Calculated properties

Compound, Symmetry, Theory, Result
tetragonal Fe2Pt9Ag, "P4/mmm, #123", r²SCAN + spin-orbit coupling, "orbital moments (spins along c, Fe) 0.073 μB; orbital moments (spins along [110], Fe) 0.068 μB"
orthorhombic YNi6Pt6, "Immm, #71", r²SCAN + spin-orbit coupling, "orbital moments (spins along b, Y) -0.009 μB; orbital moments (spins along a, Y) -0.004 μB"
tetragonal HfMnGe, "P4/nmm, #129", r²SCAN + spin-orbit coupling, "orbital moments (spins along c, Hf) 0.001 μB; orbital moments (spins along c, Mn) 0.007 μB; orbital moments (spins along a, Hf) -0.034 μB; orbital moments (spins along a, Mn) 0.015 μB; orbital moments (spins along a, Ge) 0.000 μB"
Co3Pt, Cmmm, r²SCAN + spin-orbit coupling, "orbital moments (spins along a, Pt) 0.086 μB; orbital moments (spins along c, Pt) 0.086 μB"